DFT results

At the PBEsol on HSE06 geometries level, a substitutional gallium dopant neighboring a substitutional platinum dopant in diamond cubic Si (charge 0, spin 1/2, about Cs symmetry, nucleus: Pt with 3 Si at 2.33 to 2.35 Å and 1 Ga at 2.50 Å, part of the defect and with the most spin) shows a N↑ − N↓ in the atom's Voronoi cell of 0.168 electrons.

According to DD-PBE0 on HSE06 geometries, a nitrogen substitutional on oxygen neighboring a strontium substitutional on hafnium in ordered Hf0.5Zr0.5O2 (Pc) (polar orthorhombic phase, Hf and Zr in alternate (001) planes, charge 0, spin 1/2, on the O site with 2 Hf and 1 Zr at a mean 2.11 Å, about C1 symmetry, nucleus: Hf with 7 O at 2.03 to 2.37 Å, 3.0 Å from the atom with the most spin) has a N↑ − N↓ in the atom's Voronoi cell of 0.008 electrons.

According to HSE, a carbon substitutional on phosphorus neighboring a cadmium substitutional on indium in zinc-blende InP (charge -1, spin 1/2, about C3v symmetry, nucleus: In with 4 P at 2.55 to 2.56 Å, 4.68 Å from the atom with the most spin, mean of 3 alike) has a N↑ − N↓ in the atom's Voronoi cell of -0.001 electrons, an integrated s spin density inside the atomic PAW sphere of -0.001 electrons, a p-projected spin magnetization within the atom's PAW sphere of -0.002 electrons and a d-projected spin magnetization within the atom's PAW sphere of 0.001 electrons.

At the DD-PBE0 on HSE06 geometries level, Ga on As's site next to Ga on As's site in zinc-blende GaAs (F-43m) (charge +1, spin 1/2, about Cs symmetry, nucleus: Ga with 4 Ga at 2.56 to 2.91 Å, part of the defect and with the most spin) (remark: the ground state is unsure) shows a N↑ − N↓ in the atom's Voronoi cell of 0.215 electrons.

According to HSE, a palladium substitutional on indium in bixbyite In2O3 (Ia-3) (charge 0, spin 1/2, on the In site with 6 O at a mean 2.18 Å, about Ci symmetry, nucleus: In with 6 O at 2.14 to 2.24 Å, 3.35 Å from the atom with the most spin, mean of 2 alike, the higher in axial coupling's size of 2 such) has a N↑ − N↓ in the atom's Voronoi cell of 0.000 electrons and an integrated s spin density inside the atomic PAW sphere of -0.001 electrons.

According to DD-PBE0 on HSE06 geometries, a nickel substitutional on zirconium in monoclinic O2Zr (charge 0, spin 1, about C1 symmetry, nucleus: Zr with 7 O at 2.05 to 2.28 Å, 3.87 Å from the atom with the most spin) (remark: a lower, rearranged state exists) has a N↑ − N↓ in the atom's Voronoi cell of -0.011 electrons.

At the HSE level, a tungsten interstitial defect in hexagonal GaN (charge +2, spin 1, about Cs symmetry, nucleus: W with 4 N at 1.96 to 2.54 Å and 1 Ga at 2.38 Å, part of the defect and with the most spin) shows a N↑ − N↓ in the atom's Voronoi cell of 1.478 electrons, an integrated s spin density inside the atomic PAW sphere of 0.217 electrons, a p-projected spin magnetization within the atom's PAW sphere of 0.001 electrons and a d-projected spin magnetization within the atom's PAW sphere of 1.238 electrons.

At the r2SCAN on HSE06 geometries level, a substitutional magnesium dopant neighboring the vacancy in cubic diamond (C) (charge -3, spin 1/2, about Ci symmetry, nucleus: C with 4 C at 1.53 to 1.55 Å, 3.86 Å from the atom with the most spin, mean of 2 alike) shows a N↑ − N↓ in the atom's Voronoi cell of 0.010 electrons.